Relaxed structures from a DFT study of interstitial H in amorphous In-Al oxide (In:Al = 2:1)

They can include metastable forms and reference structures, such as a clean host or a free molecule. Learned potentials proposed many of the starting structures, and made any amorphous part.

A periodic cell (Al20HIn40O90, charge +1), relaxed in HSE06:
151
Lattice="12.339 0 0 0 12.339 0 0 0 12.339" pbc="T T T"
O 8.697 2.687 0.064
O 9.063 12.168 0.253
Al 9.788 1.35 0.674
In 0.461 2.814 0.706
O 2.009 4.268 0.715
Al 5.194 12.226 0.812
O 6.445 1.135 0.979
O 12.315 11.036 0.981
O 3.721 0.596 1.421
O 11.177 3.975 1.373
O 2.866 6.908 1.372
O 7.56 8.164 1.41
Al 3.881 8.36 1.405
In 9.018 4.491 1.466
In 11.762 5.96 1.477
O 2.685 9.599 1.698
O 4.494 3.748 1.752
O 11.954 8.197 1.787
In 2.029 11.657 1.76
In 9.646 8.403 1.893
O 1.079 1.27 2.041
O 5.897 11.126 1.984
In 7.915 12.028 2.028
O 7.106 5.181 2.121
O 9.82 6.322 2.254
O 9.606 1.16 2.41
O 9.549 10.447 2.463
In 2.84 5.158 2.623
Al 5.832 4.233 2.822
O 4.91 8.152 2.792
In 3.97 2.008 2.93
In 11.408 11.362 2.886
O 0.795 5.747 3.035
In 6.706 7.161 2.995
In 1.311 8.487 2.963
O 1.043 10.685 3.506
O 9.088 3.899 3.606
O 5.85 2.704 3.727
O 4.912 5.471 3.7
O 2.681 3.445 3.955
In 5.631 10.925 4.032
O 3.024 0.557 4.106
In 1.128 1.707 4.107
In 10.224 2.246 4.113
O 9.775 8.175 4.136
O 7.621 11.857 4.092
O 12.043 3.231 4.167
O 2.71 7.34 4.154
O 6.908 9.175 4.222
O 11.642 0.541 4.28
In 9.321 5.875 4.305
Al 0.102 4.878 4.376
Al 4.159 8.293 4.372
In 8.762 10.173 4.498
O 3.801 9.978 4.619
O 7.449 6.549 4.904
O 0.498 8.446 4.978
O 10.818 10.418 5.024
O 11.17 5.838 5.136
Al 11.127 8.636 5.173
O 5.255 0.185 5.443
In 1.822 10.397 5.454
In 6.289 2.268 5.68
In 5.282 5.64 5.73
Al 3.48 0.745 5.829
O 4.973 7.685 5.802
O 1.079 4.991 5.854
In 1.887 6.97 6.046
O 1.833 1.626 6.129
In 6.935 8.382 6.172
In 11.248 12.144 6.249
O 10.27 1.683 6.269
In 2.581 3.55 6.334
O 6.652 4.233 6.292
O 4.335 2.219 6.573
O 8.595 9.576 6.644
O 7.453 0.902 6.779
O 3.459 5.482 6.758
O 10.588 8.025 6.792
H 9.683 8.462 6.796
O 5.975 10.255 6.78
O 2.439 8.847 6.907
O 3.144 11.668 6.885
Al 6.177 11.99 6.869
O 0.666 11.294 6.972
O 9.73 4.461 7.128
In 11.692 5.335 7.171
Al 10.366 2.83 7.588
In 7.872 5.216 7.629
O 0.484 7.033 7.73
In 4.151 9.905 7.66
O 7.14 7.159 7.833
O 12.018 3.384 7.952
O 10.477 11.13 7.961
Al 9.082 10.098 8.243
Al 1.905 11.852 8.291
O 5.635 0.068 8.496
Al 11.258 7.917 8.481
O 2.788 3.426 8.56
Al 1.777 8.575 8.617
In 7.708 1.325 8.801
In 4.42 1.941 8.795
O 6.267 2.912 8.838
O 9.505 2.338 9.048
In 3.283 5.464 8.994
O 0.096 9.149 8.957
O 5.438 5.485 9.111
O 3.14 7.539 9.137
O 2.497 10.237 9.073
Al 11.791 10.801 9.06
O 9.709 8.706 9.185
O 2.923 0.584 9.278
O 0.44 12.21 9.324
O 10.891 6.421 9.435
O 8.195 11.095 9.358
In 5.751 7.495 9.462
O 5.135 9.502 9.524
In 0.963 3.111 9.605
O 8.057 4.868 9.666
O 1.297 5.302 9.928
Al 6.404 4.273 9.955
In 6.261 11.302 10.233
Al 12.008 5.584 10.53
O 7.156 0.924 10.705
In 9.576 3.726 10.68
O 11.624 3.892 10.729
In 9.157 7.155 10.749
O 11.24 10.717 10.785
O 4.162 2.044 11.034
O 7.134 7.588 10.997
Al 2.951 0.77 11.059
O 3.792 5.522 11.11
In 3.358 9.946 11.068
O 1.444 1.877 11.241
In 9.193 10.585 11.299
O 1.735 8.629 11.395
In 0.125 0.007 11.481
O 4.634 11.661 11.533
O 6.241 3.661 11.581
In 2.153 6.532 11.761
O 7.209 10.238 11.812
O 2.123 11.687 11.807
O 9.541 5.465 11.895
O 0.015 6.59 11.93
Al 6.979 2.097 11.973
In 3.98 3.762 12.104
O 10.011 8.683 12.105
O 11.304 1.497 12.238
In 12.185 9.143 12.201
O 4.832 8.675 12.311
Al 6.637 8.677 12.328

A periodic cell (Al20HIn40O90, charge +1), relaxed in r2SCAN:
151
Lattice="12.339 0 0 0 12.339 0 0 0 12.339" pbc="T T T"
O 8.743 2.677 0.031
Al 6.67 8.779 0.057
O 9.136 12.14 0.234
O 2.048 4.428 0.645
Al 9.821 1.338 0.671
In 0.519 2.877 0.664
Al 5.212 12.299 0.816
O 6.499 1.161 0.954
O 12.316 11.046 0.986
O 3.722 0.709 1.329
O 11.208 3.974 1.373
In 9.027 4.437 1.448
Al 3.871 8.449 1.391
In 11.795 5.965 1.461
O 2.686 7.118 1.51
O 7.57 8.214 1.46
O 2.753 9.744 1.669
O 4.449 3.89 1.786
O 11.948 8.223 1.794
In 2.036 11.724 1.767
In 9.671 8.396 1.866
O 5.876 11.122 1.94
O 1.173 1.368 2.045
O 7.096 5.114 2.038
In 7.941 11.99 2.005
O 9.827 6.318 2.151
O 9.533 1.187 2.399
O 9.54 10.406 2.487
In 2.905 5.281 2.681
O 4.922 8.157 2.743
In 3.861 2.078 2.875
Al 5.843 4.22 2.856
In 6.682 7.075 2.942
In 1.362 8.486 2.928
In 11.435 11.204 2.93
O 0.833 5.689 3
O 1.081 10.671 3.536
O 5.815 2.624 3.627
O 9.129 3.901 3.591
O 5.099 5.512 3.839
O 2.658 3.498 3.977
In 5.634 10.844 3.994
O 3.042 0.544 4.072
In 1.098 1.621 4.136
In 10.216 2.207 4.114
O 2.78 7.255 4.112
O 7.606 11.736 4.071
O 12.049 3.168 4.191
In 9.589 5.881 4.204
O 9.835 8.093 4.176
O 11.606 0.464 4.255
Al 4.204 8.259 4.35
O 6.911 8.993 4.288
Al 0.23 4.788 4.362
In 8.772 10.047 4.527
O 3.789 9.94 4.569
O 7.627 6.279 4.718
H 7.388 5.327 4.879
O 0.562 8.417 4.992
O 11.375 5.872 5.053
O 10.849 10.299 5.083
Al 11.155 8.487 5.332
O 5.264 0.098 5.442
In 1.819 10.322 5.511
In 6.304 2.154 5.564
Al 3.501 0.678 5.811
O 4.94 7.723 5.824
O 1.136 4.942 5.862
O 6.827 4.13 5.997
In 5.386 5.694 6.01
In 1.979 6.932 5.991
O 1.836 1.532 6.141
In 11.224 12.066 6.246
O 10.34 1.647 6.283
In 2.594 3.486 6.291
In 6.89 8.397 6.332
O 4.36 2.179 6.533
O 8.523 9.626 6.63
O 7.495 0.828 6.725
O 3.503 5.422 6.719
O 10.869 7.68 6.884
O 2.479 8.812 6.946
O 5.944 10.22 6.937
O 3.138 11.628 6.901
Al 6.185 11.948 6.89
O 9.877 4.441 6.969
O 0.626 11.207 7.081
In 11.746 5.546 7.169
O 6.87 6.634 7.374
Al 10.514 2.86 7.537
In 7.995 4.937 7.549
In 4.121 9.835 7.795
O 1.093 6.77 7.912
O 12.111 3.483 7.967
O 10.477 11.047 7.975
Al 9.024 10.1 8.209
Al 1.935 11.889 8.316
O 5.661 0.154 8.489
O 2.779 3.424 8.507
Al 10.979 7.97 8.578
Al 1.718 8.452 8.611
In 7.758 1.32 8.741
O 6.382 3.035 8.71
In 4.466 2.014 8.771
In 3.066 5.538 8.803
O 0.013 9.021 8.918
Al 11.911 10.78 8.946
O 9.53 2.43 8.966
O 2.349 10.223 9.087
O 9.47 8.66 9.218
O 2.981 0.599 9.316
O 5.181 5.459 9.323
O 3.186 7.587 9.309
O 8.177 11.156 9.322
O 0.433 12.29 9.306
O 10.983 6.378 9.372
In 1.004 3.033 9.605
O 8.077 5.005 9.641
O 5.003 9.587 9.717
Al 6.411 4.354 9.907
O 1.467 5.239 10.177
In 6.237 11.343 10.234
In 5.087 7.371 10.312
Al 12.082 5.584 10.513
In 9.616 3.73 10.649
O 7.173 0.992 10.657
O 11.677 3.897 10.733
O 11.302 10.675 10.712
In 8.976 7.062 10.761
O 4.16 2.241 10.972
Al 3.061 0.833 11.12
O 7.014 7.614 11.081
In 3.259 10.07 11.07
In 9.223 10.581 11.232
O 1.496 1.89 11.283
O 1.729 8.65 11.439
In 0.126 0.012 11.461
O 6.313 3.717 11.542
O 4.618 11.841 11.52
O 4.075 5.997 11.633
O 7.226 10.321 11.834
O 2.127 11.748 11.815
Al 7.023 2.136 11.95
O 9.526 5.431 11.886
In 2.109 6.535 11.888
O 12.289 6.65 11.899
In 4.103 3.975 12.073
O 9.96 8.662 12.058
O 11.341 1.521 12.245
In 12.152 9.135 12.163
O 4.853 8.703 12.3

A periodic cell (Al20HIn40O90, charge +1), relaxed in HSE06:
151
Lattice="12.339 0 0 0 12.339 0 0 0 12.339" pbc="T T T"
O 8.749 2.696 0.005
Al 6.652 8.783 0.082
O 9.119 12.153 0.268
O 2.047 4.391 0.643
Al 9.808 1.355 0.677
In 0.516 2.857 0.674
Al 5.221 12.304 0.814
O 6.499 1.174 0.934
O 12.327 11.046 1.006
O 11.215 3.994 1.327
O 3.734 0.69 1.361
In 9.044 4.449 1.434
In 11.81 5.971 1.447
Al 3.851 8.429 1.393
O 2.68 7.089 1.493
O 7.568 8.198 1.469
O 2.746 9.726 1.708
O 4.455 3.888 1.784
O 11.96 8.221 1.794
In 2.045 11.716 1.773
In 9.667 8.406 1.882
O 1.183 1.358 2.048
O 7.112 5.096 2.028
O 5.898 11.163 1.966
In 7.943 12.022 2.041
O 9.847 6.332 2.128
O 9.503 1.23 2.403
O 9.559 10.409 2.509
In 2.863 5.239 2.617
O 4.926 8.149 2.728
Al 5.85 4.22 2.85
In 3.874 2.075 2.885
In 6.673 7.055 2.94
In 1.359 8.496 2.936
In 11.448 11.196 2.948
O 0.821 5.674 2.992
O 1.086 10.68 3.548
O 5.813 2.635 3.643
O 9.182 3.92 3.569
O 5.15 5.52 3.838
O 2.673 3.507 3.957
In 5.65 10.852 4.006
O 3.043 0.558 4.077
In 1.099 1.604 4.133
In 10.232 2.216 4.112
O 2.772 7.278 4.099
O 7.623 11.723 4.092
O 12.069 3.157 4.172
In 9.624 5.894 4.176
O 9.865 8.098 4.172
O 11.6 0.461 4.255
Al 4.206 8.267 4.33
O 6.917 9.003 4.29
Al 0.241 4.775 4.362
In 8.778 10.038 4.542
O 3.809 9.948 4.566
O 7.668 6.276 4.691
H 7.415 5.337 4.847
O 0.573 8.431 4.995
O 11.382 5.84 5.063
O 10.841 10.305 5.099
Al 11.169 8.503 5.338
O 5.263 0.108 5.444
In 1.839 10.318 5.509
In 6.28 2.185 5.585
Al 3.495 0.686 5.81
O 4.947 7.715 5.79
O 1.155 4.944 5.853
O 6.832 4.142 6.031
In 5.398 5.7 5.994
In 2 6.935 5.975
O 1.842 1.553 6.124
O 10.349 1.64 6.28
In 2.601 3.493 6.277
In 6.863 8.426 6.326
In 11.221 12.058 6.26
O 4.349 2.179 6.537
O 8.514 9.61 6.648
O 7.464 0.863 6.742
O 3.521 5.421 6.714
O 10.892 7.68 6.874
O 2.517 8.813 6.947
O 5.931 10.238 6.94
O 3.136 11.639 6.904
Al 6.173 11.967 6.896
O 9.888 4.443 6.975
O 0.639 11.224 7.039
In 11.767 5.53 7.168
O 6.875 6.657 7.337
Al 10.506 2.857 7.534
In 8.034 5.011 7.521
In 4.119 9.883 7.81
O 1.119 6.776 7.879
O 12.107 3.467 7.96
O 10.483 11.002 7.986
Al 9.035 10.045 8.233
Al 1.906 11.871 8.308
O 5.654 0.141 8.506
O 2.763 3.432 8.495
Al 11.014 7.934 8.567
Al 1.732 8.445 8.592
In 7.705 1.394 8.734
O 6.288 3.014 8.718
In 4.417 1.997 8.772
In 3.068 5.539 8.79
O 0.027 9.004 8.933
O 9.508 2.437 8.953
Al 11.883 10.744 9
O 2.348 10.216 9.082
O 9.498 8.587 9.219
O 2.95 0.588 9.31
O 5.173 5.489 9.321
O 11.044 6.332 9.314
O 0.419 12.24 9.316
O 3.146 7.568 9.368
O 8.184 11.05 9.377
In 0.996 3.054 9.601
O 8.045 4.959 9.597
O 4.984 9.585 9.724
Al 6.38 4.349 9.879
O 1.47 5.228 10.17
In 6.245 11.332 10.242
In 5.071 7.37 10.338
Al 12.087 5.568 10.509
O 7.203 0.98 10.645
In 9.598 3.76 10.615
O 11.655 3.891 10.713
In 8.967 7.127 10.81
O 11.286 10.665 10.751
O 4.111 2.243 10.97
Al 3.028 0.836 11.108
O 6.997 7.631 11.094
In 3.253 10.081 11.061
O 1.458 1.881 11.26
In 9.201 10.604 11.274
In 0.123 0.007 11.469
O 6.293 3.699 11.511
O 1.732 8.683 11.495
O 4.619 11.836 11.521
O 4.06 5.977 11.632
O 9.504 5.456 11.844
In 2.113 6.566 11.85
O 2.124 11.752 11.823
Al 7.033 2.135 11.929
O 12.302 6.641 11.886
O 7.205 10.325 11.867
In 4.101 3.965 12.076
O 9.952 8.688 12.085
In 12.156 9.157 12.196
O 11.345 1.494 12.283
O 4.836 8.697 12.309

A periodic cell (Al20HIn40O90, charge +1), relaxed in r2SCAN:
151
Lattice="12.339 0 0 0 12.339 0 0 0 12.339" pbc="T T T"
O 8.683 2.73 0.044
O 9.067 12.161 0.237
Al 9.767 1.358 0.652
In 0.456 2.832 0.684
O 1.977 4.348 0.718
Al 5.195 12.264 0.801
O 6.431 1.191 0.98
O 12.305 11.018 0.978
O 7.554 8.17 1.332
O 3.709 0.615 1.394
O 11.18 4.001 1.418
O 2.828 6.962 1.435
Al 3.868 8.397 1.394
In 9.072 4.393 1.568
In 11.743 6.01 1.616
O 4.471 3.722 1.687
O 2.659 9.626 1.664
In 2.02 11.673 1.736
O 11.905 8.266 1.867
In 9.631 8.419 1.898
O 5.91 11.135 1.94
O 1.102 1.302 2.031
O 7.144 5.125 1.998
In 7.917 12.056 2.028
O 9.751 6.322 2.254
O 9.503 1.284 2.383
O 9.529 10.45 2.484
In 2.867 5.177 2.639
Al 5.854 4.194 2.689
O 4.933 8.195 2.752
In 3.952 2.014 2.914
In 6.729 7.156 2.914
In 11.432 11.252 2.924
In 1.318 8.513 2.975
O 0.835 5.755 3.088
O 4.979 5.511 3.521
O 1.075 10.708 3.526
O 5.846 2.73 3.7
O 9.1 3.93 3.694
O 2.706 3.454 3.967
In 5.644 10.923 4.005
O 3.023 0.547 4.106
In 1.126 1.669 4.107
In 10.236 2.253 4.126
O 2.756 7.351 4.13
O 7.617 11.878 4.09
O 11.602 0.52 4.248
O 12.087 3.217 4.202
O 9.792 8.134 4.222
O 6.926 9.158 4.189
Al 4.201 8.321 4.346
Al 0.214 4.843 4.448
In 9.398 5.912 4.39
In 8.772 10.18 4.527
O 3.805 9.999 4.576
O 7.452 6.541 4.851
O 0.486 8.466 4.997
O 10.843 10.384 5.077
O 11.281 5.805 5.152
O 5.264 0.2 5.423
Al 11.092 8.581 5.362
In 5.52 5.644 5.497
In 1.838 10.438 5.479
In 6.321 2.243 5.652
O 4.994 7.643 5.746
Al 3.5 0.74 5.828
O 1.27 5.056 5.859
In 1.858 7.094 5.969
O 1.82 1.584 6.147
O 6.755 4.188 6.25
In 6.947 8.406 6.185
O 10.32 1.743 6.27
In 11.233 12.161 6.252
In 2.579 3.506 6.376
O 4.337 2.206 6.592
O 8.532 9.702 6.604
O 7.501 0.861 6.734
O 5.93 10.252 6.736
O 3.901 5.205 6.809
Al 6.201 11.977 6.84
O 10.868 7.75 6.914
O 2.475 8.913 6.893
O 3.135 11.686 6.888
O 0.638 11.284 7.039
O 9.747 4.584 7.097
In 11.709 5.62 7.278
Al 10.411 2.965 7.53
H 4.545 5.01 7.546
In 7.882 5.243 7.63
In 4.151 9.947 7.718
O 7.038 7.143 7.839
O 12.037 3.569 7.93
O 1.165 6.814 7.929
O 10.488 11.114 7.955
Al 9.021 10.182 8.182
Al 1.914 11.897 8.303
O 5.628 0.088 8.452
O 2.717 3.522 8.596
Al 10.991 8.063 8.607
Al 1.787 8.512 8.606
In 7.768 1.268 8.768
In 4.443 1.973 8.794
O 6.327 2.906 8.799
O 0.057 9.087 8.884
O 9.515 2.397 8.96
Al 11.875 10.809 8.974
O 5.271 5.386 9.051
In 2.941 5.601 9.098
O 3.368 7.653 9.11
O 2.43 10.245 9.08
O 2.949 0.606 9.287
O 9.506 8.805 9.255
O 8.191 11.269 9.28
O 0.437 12.275 9.32
O 10.947 6.479 9.39
In 5.549 7.45 9.445
In 0.886 3.147 9.644
O 5.145 9.59 9.563
O 7.999 4.955 9.702
Al 6.348 4.282 9.905
O 1.13 5.303 10.21
In 6.25 11.359 10.219
In 9.503 3.696 10.622
O 7.155 0.985 10.699
O 11.282 10.682 10.723
O 11.555 3.804 10.778
Al 11.713 5.586 10.767
In 8.992 7.159 10.754
O 4.186 2.082 11.014
O 6.978 7.534 10.981
Al 2.994 0.771 11.078
O 3.751 5.648 11.127
In 3.341 9.945 11.052
In 9.222 10.589 11.24
O 1.472 1.89 11.27
O 1.717 8.579 11.323
O 4.616 11.74 11.519
In 0.121 12.336 11.473
O 6.213 3.72 11.554
O 9.859 5.536 11.684
O 7.23 10.231 11.729
O 2.12 11.682 11.794
In 2.028 6.468 11.9
Al 6.937 2.153 11.96
In 3.952 3.827 12.036
O 12.255 6.689 12.065
O 9.972 8.684 12.093
In 12.171 9.098 12.184
O 11.305 1.485 12.264
O 4.797 8.732 12.296
Al 6.591 8.707 12.277

A periodic cell (Al20HIn40O90, charge +1), relaxed in HSE06:
151
Lattice="12.339 0 0 0 12.339 0 0 0 12.339" pbc="T T T"
O 8.681 2.769 0.008
O 9.066 12.2 0.3
Al 9.755 1.413 0.653
In 0.447 2.821 0.69
O 1.962 4.31 0.709
Al 5.208 12.257 0.796
O 6.427 1.205 0.958
O 12.323 11.01 0.995
O 7.546 8.127 1.333
O 3.726 0.568 1.432
O 11.139 3.996 1.38
O 2.85 6.919 1.422
Al 3.86 8.371 1.399
In 11.705 5.997 1.581
O 4.447 3.696 1.688
In 9.062 4.258 1.736
O 2.66 9.601 1.697
In 2.027 11.66 1.734
O 11.895 8.252 1.873
In 9.613 8.414 1.928
O 1.137 1.311 2.033
O 7.145 5.034 2.021
O 5.95 11.178 1.967
In 7.911 12.136 2.068
O 9.728 6.288 2.249
O 9.413 1.473 2.373
O 9.541 10.457 2.504
In 2.834 5.14 2.608
Al 5.818 4.154 2.7
O 4.952 8.172 2.739
In 3.921 1.993 2.916
In 6.708 7.078 2.877
In 11.45 11.21 2.946
In 1.309 8.514 2.97
O 0.805 5.732 3.053
O 4.981 5.494 3.517
O 1.087 10.713 3.526
O 5.812 2.704 3.715
O 9.124 3.942 3.825
O 2.695 3.448 3.942
In 5.669 10.944 4.016
O 3.008 0.543 4.125
In 1.116 1.661 4.107
O 2.753 7.38 4.114
O 7.652 11.91 4.111
O 11.576 0.513 4.23
In 10.241 2.244 4.184
O 12.084 3.208 4.188
O 9.81 8.143 4.204
O 6.931 9.199 4.207
Al 4.214 8.331 4.325
Al 0.215 4.834 4.435
In 9.419 5.953 4.408
In 8.77 10.196 4.538
O 3.836 10.01 4.555
O 7.458 6.557 4.805
O 0.489 8.478 4.97
O 10.835 10.395 5.073
O 11.292 5.787 5.166
Al 11.105 8.605 5.344
O 5.266 0.21 5.429
In 5.534 5.659 5.487
In 1.895 10.459 5.454
In 6.293 2.265 5.671
O 5.005 7.644 5.718
Al 3.494 0.753 5.834
O 1.288 5.061 5.828
In 1.846 7.11 5.934
O 1.824 1.612 6.131
In 6.937 8.426 6.174
O 10.34 1.716 6.3
O 6.747 4.205 6.259
In 11.248 12.142 6.264
In 2.578 3.517 6.373
O 4.328 2.206 6.602
O 8.529 9.7 6.619
O 7.473 0.895 6.758
O 3.923 5.189 6.784
O 5.932 10.267 6.753
O 10.888 7.776 6.873
O 2.507 8.925 6.865
O 3.155 11.695 6.895
Al 6.189 11.993 6.854
O 0.678 11.317 6.966
O 9.743 4.572 7.108
In 11.724 5.601 7.275
Al 10.408 2.96 7.546
H 4.548 4.993 7.525
In 7.892 5.243 7.634
In 4.16 9.967 7.726
O 7.024 7.132 7.802
O 12.039 3.555 7.925
O 1.198 6.827 7.88
O 10.513 11.066 7.961
Al 9.041 10.143 8.202
Al 1.897 11.866 8.288
O 5.633 0.082 8.475
O 2.707 3.536 8.588
Al 11.043 8.037 8.56
Al 1.814 8.505 8.559
In 7.737 1.322 8.773
In 4.406 1.956 8.793
O 6.261 2.898 8.804
O 0.086 9.077 8.894
O 9.497 2.415 8.972
Al 11.844 10.764 9.044
O 5.254 5.408 9.059
In 2.96 5.604 9.103
O 3.368 7.649 9.12
O 2.449 10.23 9.071
O 9.554 8.742 9.241
O 2.916 0.6 9.267
O 11.064 6.434 9.256
O 8.223 11.201 9.335
O 0.435 12.206 9.328
In 5.565 7.458 9.423
In 0.879 3.188 9.643
O 5.154 9.581 9.557
O 7.956 4.912 9.682
Al 6.31 4.277 9.896
O 1.145 5.316 10.2
In 6.264 11.342 10.223
In 9.501 3.76 10.611
O 7.177 0.974 10.694
Al 11.712 5.612 10.725
O 11.554 3.823 10.773
In 8.993 7.279 10.788
O 11.259 10.678 10.77
Al 2.933 0.785 11.047
O 4.133 2.072 11.008
O 6.976 7.567 10.973
In 3.348 9.945 11.05
O 3.73 5.616 11.136
O 1.423 1.884 11.237
In 9.204 10.646 11.303
O 1.731 8.604 11.398
O 6.175 3.699 11.538
O 9.927 5.645 11.516
O 4.636 11.703 11.524
In 0.117 12.329 11.482
O 7.226 10.236 11.765
O 2.12 11.694 11.796
Al 6.944 2.157 11.941
In 2.03 6.478 11.89
In 3.943 3.809 12.041
O 12.271 6.693 12.055
O 9.961 8.734 12.137
In 12.175 9.098 12.22
O 11.312 1.461 12.302
O 4.789 8.732 12.308
Al 6.578 8.713 12.293

A periodic cell (Al20HIn40O90, charge +1), relaxed in r2SCAN:
151
Lattice="12.339 0 0 0 12.339 0 0 0 12.339" pbc="T T T"
O 8.698 2.658 0.064
O 9.067 12.122 0.183
Al 9.794 1.304 0.635
In 0.463 2.811 0.675
O 2.018 4.301 0.676
Al 5.181 12.256 0.807
O 6.446 1.147 0.954
O 12.293 10.999 0.97
O 3.687 0.64 1.354
O 11.17 3.939 1.404
O 2.919 6.892 1.373
O 7.546 8.187 1.411
Al 3.868 8.377 1.41
In 9.01 4.438 1.506
In 11.729 5.944 1.494
O 4.512 3.784 1.724
O 2.621 9.565 1.7
O 11.91 8.192 1.806
In 2.014 11.628 1.755
In 9.643 8.377 1.919
O 5.873 11.109 1.938
O 1.044 1.238 2.019
In 7.924 11.977 1.984
O 7.12 5.218 2.138
O 9.787 6.293 2.283
O 9.62 1.115 2.376
O 9.535 10.423 2.468
In 2.874 5.191 2.648
Al 5.843 4.256 2.806
O 4.92 8.174 2.782
In 3.955 2.03 2.889
In 11.405 11.316 2.892
O 0.822 5.746 3.001
In 6.723 7.183 3.044
In 1.252 8.459 3.014
O 1.033 10.682 3.532
O 9.024 3.852 3.645
O 5.871 2.709 3.68
O 4.959 5.475 3.739
O 2.684 3.443 3.932
In 5.62 10.894 4.005
O 3.043 0.555 4.074
In 1.125 1.673 4.088
In 10.228 2.223 4.097
O 12.055 3.205 4.117
O 2.737 7.311 4.109
O 7.595 11.842 4.052
O 9.732 8.129 4.219
O 6.924 9.12 4.211
O 11.619 0.512 4.289
Al 0.139 4.849 4.34
In 9.32 5.851 4.349
Al 4.17 8.292 4.367
In 8.784 10.168 4.517
O 3.785 9.976 4.595
O 11.214 5.834 5.029
O 0.472 8.396 5.03
O 7.437 6.456 5.067
O 10.843 10.346 5.094
O 5.265 0.182 5.422
Al 11.069 8.517 5.357
In 1.768 10.351 5.49
In 6.336 2.195 5.587
Al 3.488 0.729 5.812
O 1.102 4.984 5.811
In 5.371 5.611 5.78
O 4.982 7.668 5.794
In 2.019 6.922 6.025
O 1.831 1.599 6.119
In 6.942 8.43 6.215
O 10.312 1.742 6.284
In 2.566 3.535 6.332
In 11.227 12.14 6.255
O 6.649 4.119 6.535
O 4.361 2.211 6.568
O 8.501 9.772 6.597
O 7.492 0.864 6.741
O 3.528 5.417 6.737
O 5.906 10.255 6.77
O 10.746 7.694 6.919
O 2.461 8.852 6.875
O 3.117 11.676 6.885
Al 6.179 11.974 6.857
O 9.769 4.581 7.044
In 11.719 5.611 7.126
O 0.62 11.245 7.061
Al 10.421 2.967 7.542
In 7.998 5.45 7.569
In 4.111 9.886 7.688
H 6.312 3.438 7.884
O 1.007 6.848 7.876
O 7.111 7.28 7.924
O 12.034 3.579 7.964
O 10.467 11.159 7.979
Al 9.019 10.192 8.177
Al 1.912 11.845 8.316
O 5.638 0.125 8.463
O 2.78 3.409 8.564
Al 10.951 8.04 8.607
Al 1.742 8.447 8.571
In 7.904 1.156 8.766
In 4.39 1.905 8.789
O 6.301 2.978 8.791
O 0.019 9.065 8.874
O 9.536 2.419 8.993
In 3.228 5.495 8.954
O 5.431 5.47 9.029
Al 11.869 10.791 8.966
O 3.352 7.608 9.082
O 2.399 10.187 9.062
O 2.958 0.511 9.334
O 9.498 8.846 9.269
O 8.173 11.291 9.263
O 0.437 12.255 9.324
O 10.863 6.506 9.509
In 5.575 7.516 9.501
In 0.948 3.111 9.617
O 8.104 4.977 9.639
O 5.113 9.616 9.569
Al 6.448 4.403 9.963
O 1.342 5.291 10.056
In 6.239 11.367 10.231
Al 12.014 5.625 10.538
O 7.117 1.028 10.634
In 9.582 3.716 10.687
O 11.296 10.649 10.728
O 11.629 3.926 10.762
In 9.01 7.068 10.828
O 4.204 2.07 10.998
O 6.995 7.515 11.042
In 3.334 9.93 11.03
Al 3.023 0.736 11.121
O 3.869 5.587 11.076
In 9.239 10.501 11.23
O 1.489 1.865 11.262
O 1.738 8.549 11.325
O 6.281 3.709 11.544
O 4.61 11.74 11.524
In 0.13 12.313 11.47
O 7.232 10.211 11.721
In 2.15 6.451 11.821
O 2.124 11.644 11.816
Al 6.979 2.13 11.957
O 9.493 5.409 11.956
O 12.318 6.615 11.961
In 3.989 3.8 12.06
O 9.983 8.614 12.098
O 11.294 1.498 12.171
In 12.191 9.072 12.174
O 4.802 8.742 12.315
Al 6.603 8.696 12.332
